DFT results

r2SCAN predicts that ordered Ba₀.₅Sr₀.₅Mg₆Zn₄ (space group P-6m2) has a mixing energy relative to BaMg₆Zn₄ and SrMg₆Zn₄ in the P-6m2 structure of -0.225 meV per atom.